Calculated properties

formula, space group, case, theory, remark, calculated VBM–CBM gap [eV], measured
Mn3Pd4In, I4/mmm, at 4 GPa, BEEF-vdW, not the ground state; doubtful: it relaxed to a cell whose proportions differ from the given one's by over 8%, 0.00, -
Ba2Au6Tl5In, Pm, -, HISS, -, 0.00, -
Rh2Mg3, P-3m1, on the lattice of Rh2In3, HSE06, -, 0.00, -
LaTiNi2Ge2, P-3m1, "+3% biaxial strain parallel to (0001), zero out-of-plane strain", PBEsol, -, 0.00, -
ScPdGa, Pnma, -, WC+SOC, -, 0.00, -
HfW4Si3C8, P3m1, +3% equibiaxial strain in (0001), HSE06, -, 0.00, -
C2H7N3O2, P-1, at 4 GPa, MS1, -, 3.88, -
SnGeC10, P3m1, -, GFN1-xTB (tight binding), -, 0.00, -
GaAl5P5N, P3m1, -, HSE06, -, 1.41, -
GeInSbTe4, Cm, -, HSE06, -, 0.00, -
CsSnPBr6, P312, -, TM, -, 2.23, -
C4H8N10O8, P-1, -3% equibiaxial strain in (001), vdW-DF2, -, 2.59, -
1T-HfSe2, P-3m1, -, MN12-SX, -, 1.32, band gap = 1.13 eV (n-type)
CaLaGaSn, Amm2, -, HSE06, -, 0.00, -
SiSn, P63mc, -, PBEsol, doubtful: the gap is so narrow that the bands may be crossed or inverted, 0.11, -
Pb5S2SeTe2, I4mm, +3% equibiaxial strain in (110), r2SCANh, -, 1.36, -